When ZnS (P63mc) (wurtzite structure, in shear on (0001) along [1-100], other stresses relaxed) is calculated with DFT (r2SCAN) (remark: on a k-mesh that may miss the band edges), the calculated band gap at 33.2% shear strain is 2.04 eV and the calculated band gap at 35% shear strain is 2.04 eV.

We ran HSE06 on r2SCAN geometries on an O atom (bonded to 1 In and 3 Zn; 3.11 Å from the defect) at interstitial H (charge -1; as a hydroxyl; nearest metals Zn at 2.2 Å, Zn at 2.4 Å, In at 2.5 Å, Zn at 2.7 Å and In at 2.7 Å) in amorphous In-Ga-Zn oxide (In:Ga:Zn = 5:1:6) (remark: such values missed their lab check; a learned potential made the glass; it may ionize in a larger cell; metals trap two of the electrons, and in HSE06 such forms are almost never as stable as charge +1; the sign means little, as η is near 1) and found that its ¹⁷O QCC (C_Q) is -3.54 MHz.

We ran r2SCAN on HSE06 geometries on a hafnium–carbon defect pair (Hf_Si–C_Si) in low quartz (silica) (charge +1, spin 1/2, about C1 symmetry, nucleus: C with 3 O at 1.25 to 1.30 Å, part of the defect, 2.6 Å from the atom with the most spin) and found that its atomic spin population (Voronoi partitioning) is 0.001 electrons.

We ran HSE06 (relaxed in HSE06) on a-In-Sn-Zn-O (In:Sn:Zn = 3:1:2) containing an H_i defect (145-atom cell, configuration 6) (remark: a learned potential made the glass; not checked against measurements; the RPA puts such levels lower in energy) and found that its Ec − E(+1/-1) between the ground-state sites of the two charge states (q = -1: hydride only) is -1.08 eV and its energy of the conduction band minimum relative to the (+1/-1) transition level, between each charge state's most favourable site is -0.85 eV.

We ran r2SCAN+rVV10 on a perovskite cell of 8 BaTiO3 units with co-substitution of 4 Ba by La and 4 Ti by Sc (one SQS, stress-free, space group Cc) (remark: not checked against measurements) and found that its average bond length dav of Ba is 2.837 angstrom, its shortest Ba bond length is 2.619 angstrom, its effective CN of Ba atoms is 10.5, its largest deviation of Ba from its ideal lattice site is 0.06 angstrom, its average bond length dav of La is 2.640 angstrom and its shortest La bond length is 2.404 angstrom.

We ran hybrid DFT (HSE06) on zinc on the silicon site (Zn_Si) in zincblende SiGe (#216) (atomically ordered alloy, net magnetization 2 μB/cell (q = 0), 1 μB/cell (q = -1)) (remark: the spin is unsure; depends on the cell's size; such values missed their lab check) and found that its energy released on relaxing charge state 0 from the equilibrium geometry of charge state -1 to its own is 0.04 eV, its mean number of phonons emitted (Huang–Rhys factor) on relaxing in charge state 0 from the charge -1 geometry is 3.3, its ħω_eff, charge state q = 0, along the 0/-1 configuration coordinate is 13 meV, its energy released on relaxing charge state -1 from the equilibrium geometry of charge state 0 to its own is 0.06 eV, its mean number of phonons emitted (Huang–Rhys factor) on relaxing in charge state -1 from the charge 0 geometry is 3.3 and its ħω_eff, charge state q = -1, along the 0/-1 configuration coordinate is 17 meV.

When the etch step (*Ge)3GeI + I2(g) → (*Ge)2GeI2 + *GeI (I2 breaking the Ge-Ge back bond) on Ge(111), with one H on each top Ge atom (1.25 nm² cell) is calculated with HSE06-D3(BJ)//r2SCAN+rVV10 with a ωB97M-V cluster correction (remark: r2SCAN+rVV10 missed its lab check on barriers; a ligand bridges two atoms, which the equation doesn't show; a lower path may exist; other bonds change too), the barrier height for the reverse reaction is 0.32 eV.

We ran r2SCAN on HSE06 geometries on Mn on Zn's site in wurtzite ZnO (P63mc) (charge 0, spin 5/2, about C3v symmetry, nucleus: Zn with 4 O at 1.97 to 1.98 Å, 3.23 Å from the atom with the most spin, mean of 9 alike) and found that its ⁶⁷Zn quadrupolar coupling constant CQ is 1.97 MHz and its atomic spin population (Voronoi partitioning) is 0.005 electrons.

We ran r2SCAN+rVV10 on a 5-atom Co cluster on bare CoSi2(111), ending in a Si-Co-Si trilayer (unreacted with the surface) (remark: this method missed its lab check; the flat form isn't level) and found that its E_upright/heaped − E_flat is 2.62 eV.

When an O atom (bonded to 4 In; 3.97 Å from the defect) at an O vacancy holding two H (charge 0; as two H on metals; the missing O was bonded to 3 In; nearest metals In at 2.0 Å, In at 2.1 Å, In at 2.2 Å, In at 3.3 Å and Zn at 3.3 Å) in amorphous In-Zn-O with In:Zn = 5:1 is calculated with DFT (r2SCAN) (remark: such values missed their lab check; a learned potential made the glass), the ¹⁷O QCC (C_Q) is -1.73 MHz and the asymmetry parameter of the nuclear quadrupole interaction is 0.40.

We ran hybrid DFT (HSE06) on O interstitial (O_i) near the interface, m-HfO2(001) on a-SiO2 (5.4 Å inside a-SiO2 from interface 2, Si coordination number 2 (q = 0) and 2 (q = -2)) (remark: one site in one model; a metastable level; the defect moves or rebonds away from this site; not converged with the cell's size; this method missed its lab check) and found that its vertical level above the valence band of monoclinic HfO2, charge -1 to -2 is 3.59 eV, its E_rel (q: -1 → -2, after the vertical transition) is 1.90 eV, its vertical level above the valence band of monoclinic HfO2, charge -2 to -1 is 0.50 eV, its E_rel (q: -2 → -1, after the vertical transition) is 1.19 eV and its ΔQ (-1/-2) is 3.1 amu^½ Å.

When a freestanding 3.06-nm-thick (100)-oriented thin film of cubic ruthenium monosilicide (#221) (21-atomic-layer slab, Si termination on both surfaces, 300 K, current ∥ [011]) is calculated with DFT (r2SCAN) (remark: not checked against measurements), the ballistic conductance per width G/W at -0.2 eV relative to the Fermi level is 20.5 G₀/nm, the ballistic conductance per width G/W at -0.1 eV relative to the Fermi level is 19.6 G₀/nm, the ballistic conductance per width G/W at +0.1 eV relative to the Fermi level is 17.3 G₀/nm and the ballistic conductance per width G/W at +0.2 eV relative to the Fermi level is 16.7 G₀/nm.

We ran r2SCAN+rVV10//rev-vdW-DF2 on the reaction Al(N(CH3)2)2(Cp)* → Al(N(CH3)2)2* + (Cp)* on Al-terminated D023-ZrAl3(110) (remark: this method puts whole depositions too far uphill) and found that its reaction energy with each species adsorbed separately is -0.16 eV.

We ran DFT-PBEsol on diffusion of interstitial manganese in zircon (ZrSiO4) (path: the lowest for long-range travel along one line, charge 0) (remark: not a true saddle in this method; the supercell may bias an open shell's anisotropy; an unconfirmed saddle; not checked against measurements) and found that its lowest principal value of the migration dipole tensor, P_saddle − ⟨P_ground⟩ with the ground state averaged over its orientations (positive when it dilates the lattice) is -4.0 eV, its middle eigenvalue of ΔP = P_saddle − ⟨P_ground state⟩, with ⟨ ⟩ the average over orientations (positive for lattice expansion) is 0.5 eV and its highest principal value of the activation elastic dipole tensor (saddle point minus orientation-averaged ground state, positive for expansion) is 2.0 eV.

When the reaction Si3H8* → SiH3SiH2* + SiH3* on Si-terminated C54-TiSi2(111) precovered with 5.9 I per nm² (1.36 nm² cell) is calculated with r2SCAN+rVV10//rev-vdW-DF2 (remark: not checked against measurements; it may split as it lands; the layer rearranges into a higher form than its reference, and a lower one may exist; the surface itself rearranges; the layer has a lower arrangement that the search missed), the reaction energy with each species adsorbed separately is -0.28 eV.

We ran LAK on r2SCAN geometries on an O atom (bonded to 1 Ga and 2 Zn; 3.15 Å from the defect) at an O vacancy (charge 0; the missing O was bonded to 3 Ga; nearest metals Ga at 1.6 Å, Ga at 1.7 Å, Ga at 2.4 Å, Zn at 3.0 Å and Zn at 3.4 Å) in amorphous Ga-Zn-O with Ga:Zn = 1:1 (remark: such values missed their lab check; a learned potential made the glass) and found that its ¹⁷O QCC (C_Q) is 4.58 MHz.

When vanadium impurity atoms dissolved in tetragonal copper dialuminide (#140) (chemical potentials bounded by the elemental phases or spontaneous vacancy formation, competing compounds not considered) is calculated with optB86b-vdW on r2SCAN geometries (remark: the same calculation in r2SCAN missed its lab check; this route is in doubt), the equilibrium Ea for Al-vacancy-assisted diffusion from the ground-state site, Cu-rich is 1.79 eV and the activation energy for Al-vacancy-mediated diffusion at equilibrium under Al-rich conditions, referenced to the most stable site is 2.13 eV.

When (CH3)2NNH2 adsorbed on Mo(110) with an F precoverage of 10.7 nm⁻² (surface cell area 1.12 nm²) is calculated with optB88-vdW//rev-vdW-DF2 (remark: the same calculation in rev-vdW-DF2 missed its lab check on clean surfaces; the layer rearranges into a higher form than its reference, and a lower one may exist; the layer has a lower arrangement that the search missed), the adsorption energy ΔE_ads (exothermic negative) is -2.13 eV and the ΔE_ads relative to the clean surface (positive = weaker adsorption) is -0.33 eV.

We ran DFT-PBEsol on Ir self-diffusion along the coincidence interface of Ir(111) with β-Si3N4(0001) (matched at 25:3 surface cells, rotated by 30°, Si3N4 strained by 3.2% and 3.2%) (remark: the same calculation in r2SCAN missed its lab check; an idealized interface) and found that its activation energy for diffusion along [-101] (including any defect formation energy) is 3.00 eV, its activation energy for diffusion along [1-21] (including any defect formation energy) is 3.00 eV and its activation energy difference relative to bulk diffusion, along the easiest direction is -1.71 eV.

We ran r2SCAN molecular dynamics on the recoil ejection of HfCl4 from the surface of a-HfO2, initially bare, after adding HCl at 7.5 nm⁻² (recoil of 4.046 eV along the outward normal given to the entire HfCl4 group with the ligands it shares with neighbours, 2 Hf–Cl and 2 Cl–Hf surface bonds, Hf 2.09 Å beneath the top atom, cell area 1.19 nm², 0 K, one trajectory) (remark: may be off, as the trajectory didn't conserve energy well; a learned potential made the glass) and found that its displacement of the most displaced slab atom as the departing HfCl4 clears the surface is 3.27 angstrom.

We ran HSE06-D3(BJ)//r2SCAN+rVV10 with a CCSD(T) cluster correction on the reaction N-H* + SiH2Me2 → N-SiHMe2* + H2 (first ligand exchange) on β-Si3N4(0001) terminated with 6.0 NH2 and 6.0 NH groups per nm² (1.50 nm² supercell) (remark: not checked against measurements) and found that its adsorption energy prior to reaction (negative values indicate binding) is -0.39 eV, its final-state energy with the by-product desorbed, referenced to the isolated reactants is -0.81 eV, its energy change on going from infinitely separated reactants to surface-bound products, before any desorb is -0.88 eV and its desorption energy of the gas-phase product is 0.07 eV.

When the reaction of H2O2 with Hf(OH)F2–OHf(OH)3 (model compound for HfO2) in water that cleaves the Hf–O linkage but not the reagent's O–O bond (alternative path (not the lowest found) with the incoming ligand adding to the metal first, 3 extra explicit waters, 1 M etchant) is calculated with LC-ωPBE-D3(BJ)/SMD//B3LYP-D4 (remark: this method missed its lab check; the metal has fewer neighbors than in many solids, so may react far more easily than its film; the metal may hold too few waters; ωB97M-V's barriers on metals are below measured ones; forms with a further bridge, which can be much lower, were left out), the ΔG‡ at 25 °C (maximum rise in G from the reactants or any prior minimum) is 68.2 kJ/mol.

We ran DFT (r2SCAN) on an H on metal at an O vacancy holding one H (charge -1; with two electrons trapped on metals) in amorphous Ga-Zn oxide (Ga:Zn = 2:1) (remark: such values missed their lab check, which had only other elements; a learned potential made the glass; some sites may ionize in a larger cell; some sites include a lasting rearrangement of the glass) and found that its mean ²H abs(C_Q), 11 sites bonded to 1 Ga and 1 Zn is 0.074 MHz.

When zinc substituting for aluminum near the interface of amorphous Al2O3 on amorphous InGaZn4O7 (site in the amorphous Al2O3 film, 0.9 Å off interface 2, CN = 5 (O)) is calculated with TASK (remark: one site in one model; involves a charge at which the stack's own anions bond to each other; not converged with the cell's size; the same calculation in HSE06 missed its lab check), the effective Hubbard correlation energy U of the defect at charge 0 is 0.59 eV.

When S on C's site next to S on C's site in 4H-SiC (P63mc) (4H polytype, charge +1, spin 1/2, on the hexagonal site of C and the quasi-cubic site of C, about Cs symmetry, nucleus: S with 4 Si at 2.17 to 2.55 Å, part of the defect, 3.36 Å from the atom with the most spin) is calculated with hybrid DFT (HSE06) (remark: the isotropic part lacks core polarization), the isotropic ³³S hyperfine constant is 4.57 MHz and the ³³S anisotropic hf interaction constant b (A_parallel = a_iso + 2b) is 0.10 MHz.

We ran DD-RSH-CAM on phosphorus on the aluminum site (P_Al) in cubic InAl3As4 (#215) (atomically ordered alloy) and found that its q_max (stable charge states) is 2 e.

We ran DD-PBE0 on r2SCAN geometries on an Mo atom dissolved interstitially in amorphous Ta3N5 (net charge +6, mean of the cells) (remark: not checked against measurements; a learned potential made the glass; a lower path may be missing) and found that its activation barrier for moving 10 Å from the ground-state site is 5.35 eV.

When the ligand transfer F* + SiCl4 → Cl* + SiFCl3, which hands Cl to a top Al atom (originally bonded to 5 F) on (11-20) facet of α-AlF3 (1.39 nm² surface cell) is calculated with r2SCAN+rVV10 (remark: this method missed its lab check on barriers; a more strongly bound state lies off this path), the effective activation energy Ea,eff (largest uphill climb from any state to a later one, desorption included) is 0.60 eV.

We ran DFT-PBEsol on W at the coincidence interface between Rh(111) and bcc Ta(110) (1 solute per 0.75 nm², 6:5 surface unit cell match, twist angle 19.5°, Ta strain -0.4% and -2.4%) (remark: the same calculation in r2SCAN missed its lab check; an idealized interface, with no sites tried inside the Ta; the conductor would break within itself first) and found that its Rice-Wang ΔW_sep per solute, solute retained on the cleaved Rh surface (< 0 embrittling) is -0.47 eV.

We ran r2SCAN+rVV10 on an unsupported 6-cation-layer (100) slab cleaved from ferroelectric o-ZrO2 (Pca21) (polar axis c, 1×2 cell, bare, 2 Al for Zr and 1 O vacancy per 51 Å² cell, dopants in the middle layers) (remark: not checked against measurements; includes the doped film's leaving its phase) and found that its mean Δ bond vector, doped vs undoped, cation layer 1 from the surface, symmetrized over both faces is 0.31 angstrom, its mean Δ bond vector, doped vs undoped, cation layer 2 from the surface, symmetrized over both faces is 0.39 angstrom and its mean Δ bond vector, doped vs undoped, cation layer 3 from the surface, symmetrized over both faces is 0.66 angstrom.

When an O vacancy near the interface of SiO2 on the ±c polar faces of 4H-SiC (5.2 Å into the amorphous SiO2 from interface 1, the Si face, (0001), of 4H-SiC against SiO2, total charge 0, reaction: Si-Si + a free H atom → Si• + H-Si, or a bridge of H) is calculated with LC-ωPBE + transition-state theory with a kT/h prefactor (remark: one path at one site in one model; more than one step, with one saddle converged; not checked against measurements), the log10 of the ZPE-corrected reverse rate constant in s⁻¹ at 125 °C is -12.2 and the log10 of the ZPE-corrected reverse rate constant in s⁻¹ at 400 °C is -1.7.

We ran r2SCAN+rVV10 on rev-vdW-DF2 geometries on an ordered monolayer of the amine C12H27N (R-NH2 → RNH2*, R = dodecyl) on bare Ir(111) (4.49 molecules per nm², 2 per cell) (remark: not checked against measurements) and found that its work function of the bare surface is 5.64 eV.